Mg-W co-doped wurtzite AlN with 12.5% Mg and 4.17% W on the cation sites (zero external stress, random alloy modelled by one Al40Mg6W2N48 SQS) was studied in r²SCAN+rVV10, where its longitudinal sound speed along c at open circuit equals 9.51 km/s.
Ni(CH3NC(CH2)NCH3) adsorbed on Si-terminated NiSi2(111) was studied in optB88-vdW//rev-vdW-DF2 (remark: the same calculation in rev-vdW-DF2 missed its lab check; some starts fell apart, so it may be short-lived), where its formation energy (against Ni(s), CH4(g), NH3(g) and H2(g)) equals 3.46 eV.
the gas-phase reaction AlMe3(py) → AlMe3 + pyridine (py: pyridine) was studied in a collision-limit estimate on CCSD(T)//PBE0-D3(BJ) (remark: not checked against measurements), where its log10 of an upper bound on the high-pressure rate constant in s⁻¹ (200 °C) equals 6.2, its log10 of an upper bound on the high-pressure rate constant in s⁻¹ (300 °C) equals 8.3 and its log10 of an upper bound on the high-pressure rate constant in s⁻¹ (400 °C) equals 9.7.
The reaction N-H* + SiH2Cl2 → N-SiH2Cl* + HCl (first ligand exchange) on β-Si3N4(0001) surface with 6.0 NH2/nm² and 6.0 NH/nm² (surface supercell of 1.50 nm²) was studied in ωB97M-V//r²SCAN+rVV10 (remark: r2SCAN+rVV10 missed its lab check on barriers; the saddle may be that of another motion), where its activation barrier (from the adsorbed state) equals 0.39 eV, its transition-state energy (relative to the separated reactants) equals -0.15 eV, its reverse barrier (from the adsorbed products) equals 0.48 eV and its overall barrier (largest rise from any state to a later one, desorption included) equals 0.63 eV.
LuRhGe (Pnma) (geometry optimized at the r²SCAN level, axis convention b < a < c) was studied in r2SCAN, where its ballistic conductance per area (across the (001) plane) equals 0.265 ×10¹⁵ S/m², its ballistic conductance per area (across the (100) plane) equals 0.255 ×10¹⁵ S/m², its ballistic conductance per area (across the (010) plane) equals 0.368 ×10¹⁵ S/m², its ballistic conductance per area (across the (110) plane) equals 0.341 ×10¹⁵ S/m², its ballistic conductance per area (across the (101) plane) equals 0.282 ×10¹⁵ S/m² and its ballistic conductance per area (across the (011) plane) equals 0.364 ×10¹⁵ S/m².
C substituting for Si at the coincidence interface of Si-terminated CoSi2(111) with Ta-terminated WC-type TaN(0001) (substituting on the most open Si site, one solute atom per 0.86 nm², matched at 7:12 surface cells, rotated by 10.9°, TaN strained by -2.2% and -2.2%) was studied in r2SCAN (remark: not checked against measurements; an idealized interface, with no sites tried inside the TaN), where its segregation energy from a substitutional site in bulk CoSi2 (negative if bound) equals -1.71 eV.
Within rev-vdW-DF2, an ordered monolayer of the aminosilane C14H16F17NSi (O-H* + R-SiMe2(NMe2) → O-SiMe2R* + HNMe2, R = 1H,1H,2H,2H-perfluorodecyl) on α-Al2O3(0001) (hydroxylated, 15.3 μ-OH/nm²) (2.56 molecules/nm², 2 per cell) (remark: this kind of calculation missed its lab check; such tilts were far too large) is found to have a mean tilt of the tails from the surface normal of 44.5 degrees.
Within r²SCAN+rVV10, AlMe3 adsorbed on fluorinated bixbyite Y2O3(111), with 9.3 F per nm² (coverage 0.52 per nm², intact) (remark: one of several forms of this termination) is found to have a deformation energy of the surface of 0.31 eV, a deformation energy of the adsorbate of 0.58 eV, an interaction energy of the deformed adsorbate and surface of -3.09 eV and a nonlocal dispersion term of the adsorption energy of -0.37 eV.
Within RPBE//rev-vdW-DF2, the reaction Ir(EtCp)(cod)* + O* → Ir(EtCp)* + cyclo[CH(O)CH2CH2CHCHCH2CH2CH]* on Ir(111) (cod: 1,5-cyclooctadiene) (remark: the path may rise further; only an estimate, as no saddle converged) is found to have an activation barrier from the separately adsorbed reactants of 0.85 eV.
the gas-phase dissociation AlMePh⁻ → AlMe + Ph⁻ was studied in ωB97M-V//ωB97X-D3(BJ) (remark: not checked against measurements), where its dissociation energy at 0 K equals 2.28 eV.
Within DD-RSH-CAM, La(Ga) in monoclinic gallium sesquioxide (4i lattice site, nearest-neighbour shell of 6 O atoms, mean separation 2.00 Å) (remark: this charge state isn't settled) is found to have a distance from the La atom to its nearest neighbour, O (charge +2) of 2.22 Å, a displacement of the La atom from the lattice site (charge +2) of 0.48 Å, a distance from the La atom to its nearest neighbour, O (charge +1) of 2.26 Å, a displacement of the La atom from the lattice site (charge +1) of 0.33 Å, a distance from the La atom to its nearest neighbour, O (charge 0) of 2.24 Å and a displacement of the La atom from the lattice site (charge 0) of 0.28 Å.
Within PBEsol Born charges, the cell's unreacted Ge-H bonds (8, held in place) around the step H2S(g) → SH* + H* (at two bonded surface atoms (bare Ge and bare Ge)) on H/Ge(110) (H-capped everywhere but the reacting site) (simulation cell of 1.4 nm²) (remark: not checked against measurements; rough, from few k-points) is found to have a summed infrared intensity of their stretches (before the step, field normal to the surface) of 118 km/mol.
Within r²SCAN + T-matrix and Boltzmann transport, Sc on Al's site in wurtzite AlN (P63mc) (neutral, 1e20 defects/cm³, 300 K, relaxation-time approximation) (remark: this method missed its lab check) is found to have a phonon frequency (below which 50% of the heat is carried) of 3.7 THz and a phonon mean free path (below which 50% of the heat is carried) of 420 nm.
Within binary-encounter-Bethe (BEB) theory on Hartree-Fock orbitals with an ωB97M-V threshold, gaseous CoO(OH) (name: hydroxooxocobalt) (remark: not checked against measurements; its ionization threshold is unsure; Hartree-Fock's electronic state may differ from DFT's) is found to have a peak total electron-impact ionization cross section of 5.93 Å² and an electron energy at the peak of the ionization cross section of 108 eV.
Within rev-vdW-DF2, Al/Co-terminated CoAl(110) with adsorbed NH3 (remark: this method missed its lab check) is found to have an adsorption energy (negative if bound) of -0.95 eV.
Within r²SCAN+rVV10, the reaction CH3* + H* → CH4(g) (recombinative desorption) at an adatom and the nearest rest atom (Si-CH3 and Ge-H) on otherwise clean Si(111)-2×2 with adatoms (1.54 nm² cell) is found to have a zero-point correction to the activation barrier of -0.17 eV and a zero-point correction to the reaction energy (to the separated products) of 0.00 eV.